{"formula": "ordered LuAl0.5Ga0.5O3", "sg": "R3, No. 146", "xc": "PBE", "remark": "doubtful: it includes the strain energy of another functional's geometry", "energy of mixing ΔE_mix (reference states: LuAlO3 and LuGaO3, both in space group R3c) [meV atom⁻¹]": 8.666}